Simulation summary

According to rigid-ion Morse (force field), tetragonal BaSr2Zr3O9 in P4/mmm has a volume of 15 Å^3/atom.